Computed values

## interstitial hydrogen in amorphous indium gallium zinc oxide (In:Ga:Zn = 4:1:1), average of all samples
HSE06 (relaxed in HSE06) + transition-state theory with r²SCAN prefactors results
remark: a learned potential made the glass; the activation energy is too high, to judge by measurements
trap-limited defect diffusivity at 100 °C as log10(D in cm²/s), EF at the CBM, trapping in charge state -1: -18.7
trap-limited defect diffusivity at 200 °C as log10(D in cm²/s), EF at the CBM, trapping in charge state -1: -15.0
trap-limited defect diffusivity at 300 °C as log10(D in cm²/s), EF at the CBM, trapping in charge state -1: -12.6
trap-limited defect diffusivity at 400 °C as log10(D in cm²/s), EF at the CBM, trapping in charge state -1: -10.9

## O-site vacancy in 1:1 Ga:Zn amorphous oxide (cation atomic ratio), 162-atom supercell, sample 4
HSE06 (relaxed in HSE06) + transition-state theory with r²SCAN prefactors results
remark: a learned potential made the glass; not checked against measurements; corrected for the glass's own relaxation
common logarithm of the defect's diffusion coefficient in cm² s⁻¹, charge state +2, 100 °C: -25.4
common logarithm of the defect's diffusion coefficient in cm² s⁻¹, charge state +2, 200 °C: -20.4

## hydrogen interstitial (H_i) in amorphous Ga-Zn oxide with Ga:Zn = 2:1, 168-atom supercell, sample 8
HISS + transition-state theory with r²SCAN prefactors results
remark: a learned potential made the glass; the activation energy is too high, to judge by measurements
common logarithm of the defect's diffusion coefficient in cm² s⁻¹, charge state +1, 100 °C: -19.9
common logarithm of the defect's diffusion coefficient in cm² s⁻¹, charge state +1, 200 °C: -15.9
common logarithm of the defect's diffusion coefficient in cm² s⁻¹, charge state +1, 400 °C: -11.4

## interstitial hydrogen in amorphous indium tin zinc oxide (In:Sn:Zn = 1:1:1), 150-atom supercell, sample 3
DD-PBE0 + transition-state theory with r²SCAN prefactors results
remark: a learned potential made the glass; the activation energy is too high, to judge by measurements on In-Ga-Zn oxides
trap-limited defect diffusivity at 300 °C as log10(D in cm²/s), EF at the CBM, trapping in charge state -1: -11.9

## interstitial H in amorphous Ga-Zn oxide (Ga:Zn = 1:5), mean over samples
HISS + transition-state theory with r²SCAN prefactors results
remark: a learned potential made the glass; the activation energy is too high, to judge by measurements
common logarithm of the defect's diffusion coefficient in cm² s⁻¹, charge state +1, 100 °C: -19.7
common logarithm of the defect's diffusion coefficient in cm² s⁻¹, charge state +1, 200 °C: -15.8

## interstitial H in amorphous SnO2, 156-atom sample no. 1
HISS + transition-state theory with r²SCAN prefactors results
remark: a learned potential made the glass; the activation energy is too high, to judge by measurements on In-Ga-Zn oxides
common logarithm of the defect's diffusion coefficient in cm² s⁻¹, charge state +1, 100 °C: -18.5
common logarithm of the defect's diffusion coefficient in cm² s⁻¹, charge state +1, 200 °C: -15.1
common logarithm of the defect's diffusion coefficient in cm² s⁻¹, charge state +1, 300 °C: -12.8
common logarithm of the defect's diffusion coefficient in cm² s⁻¹, charge state +1, 400 °C: -11.2

## interstitial H in amorphous In-Ga-Sn-Zn oxide (In:Ga:Sn:Zn = 2:1:1:2), 145-atom supercell, sample 3
HSE06 (relaxed in HSE06) + transition-state theory with r²SCAN prefactors results
remark: a learned potential made the glass; the activation energy is too high, to judge by measurements on In-Ga-Zn oxides
trap-limited defect diffusivity at 100 °C as log10(D in cm²/s), EF at the CBM, trapping in charge state -1: -15.0
trap-limited defect diffusivity at 200 °C as log10(D in cm²/s), EF at the CBM, trapping in charge state -1: -12.1
trap-limited defect diffusivity at 300 °C as log10(D in cm²/s), EF at the CBM, trapping in charge state -1: -10.3
trap-limited defect diffusivity at 400 °C as log10(D in cm²/s), EF at the CBM, trapping in charge state -1: -9.0

## interstitial hydrogen in amorphous indium gallium zinc oxide (In:Ga:Zn = 1:1:4), 156-atom supercell, sample 2
HSE06 + transition-state theory with r²SCAN prefactors results
remark: a learned potential made the glass; the activation energy is too high, to judge by measurements
common logarithm of the defect's diffusion coefficient in cm² s⁻¹, charge state +1, 100 °C: -17.1
common logarithm of the defect's diffusion coefficient in cm² s⁻¹, charge state +1, 200 °C: -13.8
common logarithm of the defect's diffusion coefficient in cm² s⁻¹, charge state +1, 300 °C: -11.7

## interstitial hydrogen in amorphous indium gallium zinc oxide (In:Ga:Zn = 10:1:1), 177-atom supercell, sample 6
HSE06 (relaxed in HSE06) + transition-state theory with r²SCAN prefactors results
remark: a learned potential made the glass; the activation energy is too high, to judge by measurements
common logarithm of the defect's diffusion coefficient in cm² s⁻¹, charge state +1, 100 °C: -16.8
common logarithm of the defect's diffusion coefficient in cm² s⁻¹, charge state +1, 200 °C: -13.5
common logarithm of the defect's diffusion coefficient in cm² s⁻¹, charge state +1, 300 °C: -11.4

## interstitial hydrogen in amorphous indium tin zinc oxide (In:Sn:Zn = 3:1:2), 145-atom supercell, sample 5
r²SCAN + transition-state theory results
remark: a learned potential made the glass; the activation energy is too high, to judge by measurements on In-Ga-Zn oxides
common logarithm of the defect's diffusion coefficient in cm² s⁻¹, charge state +1, 100 °C: -18.3
common logarithm of the defect's diffusion coefficient in cm² s⁻¹, charge state +1, 200 °C: -15.0
common logarithm of the defect's diffusion coefficient in cm² s⁻¹, charge state +1, 300 °C: -12.9
common logarithm of the defect's diffusion coefficient in cm² s⁻¹, charge state +1, 400 °C: -11.5

## interstitial hydrogen in amorphous InGaZnO4, 168-atom supercell, sample 6
HSE06 (relaxed in HSE06) + transition-state theory with r²SCAN prefactors results
remark: a learned potential made the glass; the activation energy is too high, to judge by measurements
common logarithm of the defect's diffusion coefficient in cm² s⁻¹, charge state +1, 100 °C: -19.0
common logarithm of the defect's diffusion coefficient in cm² s⁻¹, charge state +1, 200 °C: -15.3
common logarithm of the defect's diffusion coefficient in cm² s⁻¹, charge state +1, 300 °C: -12.9
common logarithm of the defect's diffusion coefficient in cm² s⁻¹, charge state +1, 400 °C: -11.2

## interstitial H in amorphous In-Ga oxide (In:Ga = 1:2), 180-atom sample no. 6
HISS + transition-state theory with r²SCAN prefactors results
remark: a learned potential made the glass; the activation energy is too high, to judge by measurements
common logarithm of the defect's diffusion coefficient in cm² s⁻¹, charge state +1, 100 °C: -17.3
common logarithm of the defect's diffusion coefficient in cm² s⁻¹, charge state +1, 200 °C: -14.1
common logarithm of the defect's diffusion coefficient in cm² s⁻¹, charge state +1, 300 °C: -12.0